Simulation summary

4H-SiC (space group P63mc), vanadium (V, which isn't a vacancy) on Si's site next to interstitial C, 4H polytype, charge +2, Cs symmetry, local vibrational mode: the 3rd highest of 3 found about its light atoms, mostly of atoms other than the defect's C, in a phonon gap by RPBE at r²SCAN's lattice (remark: its lab check passed, but had no case like this; further local modes may be missing) => harm. freq. 638 cm⁻¹
OH-terminated α-cristobalite SiO2(101) with 4.9 single Si-OH groups per nm², band of the bend of OH bonded to Mo (the higher in wavenumber of 2 such; one mode per cell) at the reacting site after the step O-MoCl3(OH)* + H2O → O-MoCl2(OH)2* + HCl (earlier: MoCl5 binds at O-H and loses Cl as HCl, then H2O replaces the grafted group's Cl with OH, releasing HCl), 1.6 nm² surface cell by rev-vdW-DF2 (remark: such values missed their lab check in r2SCAN+rVV10; the product may have lower forms) => harm. freq. 1113 cm⁻¹